We ran r2SCAN+rVV10 on TaWMo2Se8 [P-6m2] (-1.5% biaxial strain in the (0001) plane) and found that its calculated band gap is 0.0 eV.

When ZnS [P63mc] (-1.2% uniaxial strain along [11-20]) is calculated with r2SCAN, the energy relative to the unstrained cell is 0.990 meV/atom and the uniaxial stress, positive in tension is -1.242 GPa.

When PbNiBiF [#129] (-0.75% [001] uniaxial strain) is calculated with LDA (remark: doubtful: the k-mesh, or the interpolation on it, may be too coarse), the density of states within about 0.2 eV of the Fermi level is 0.652 states/eV per atom.

We ran DSH on CuN3 [I41/amd] and found that its calculated smallest direct gap is 2.618 eV. In the lab, CuN3 (I41/a) shows a band gap of 4.17 eV.